crystal, space group, case, method, calculated smallest direct gap [eV]
Sr2BiNbO6, C2/m, on the lattice of Ba2BiNbO6, DFT (PBEsol), 2.194
MgAgCl3, No. 148, -, HSE06 hybrid DFT, 4.658
Cs2H2SSe, No. 2, -, DFT (PBEsol), 2.844
Sr3AsClBr2, No. 123, -0.5% biaxial strain in the (001) plane, DFT (PBEsol), 1.349